Simulation summary

## a-InGaZnO4, In atom (neighbours O at 2.00, 2.13 and 2.15 Å; H at 1.73 Å; nearest metal Zn at 3.29 Å; 1.73 Å from the defect) at an O vacancy holding one H (charge -1; as H on metal; the missing O was bonded to 3 In and 1 Zn; nearest metals Zn at 1.5 Å, Zn at 1.7 Å, Zn at 1.8 Å, Zn at 2.4 Å and Zn at 3.2 Å)
LAK ΔSCF on r2SCAN geometries results
remark: not checked against measurements; a learned potential made the glass; metals trap two of the electrons, and in HSE06 such forms are almost never as stable as charge +1; includes a lasting rearrangement of the glass; without the cell's charged background, about 0.2 eV higher per unit of positive charge
In 3d XPS binding energy shift vs. the mean over In atoms in the defect-free film: -0.18 eV

## alpha-cristobalite SiO2 (101) surface carrying 4.9 × 10¹⁴ single silanols/cm², band of the antisymmetric Si-O stretch of O bonded to two Si (one mode per cell) at the reacting site after the step O-SiH3* + H2O → O-SiH2(OH)* + H2 (earlier: SiH3(NiPr2) binds at O-H and loses NiPr2 as HNiPr2), 1.6 nm² supercell
r2SCAN+rVV10 results
remark: such values missed their lab check in r2SCAN+rVV10; the product may have lower forms
harm. freq.: 1175 cm^-1
ω_harm (D in place of H): 1170 cm^-1